Computed values

Calculations on an O atom (bonded to 1 In, 1 Ga and 1 Zn at 1.80 to 2.06 Å) in a-InGaZnO<sub>4</sub> (cooling rate 3 K/ps) (defect-free, quenched sample 2) with HSE06 on r²SCAN geometries (remark: such values missed their lab check; a learned potential made the glass) yield a ¹⁷O QCC (C_Q) of 4.25 MHz.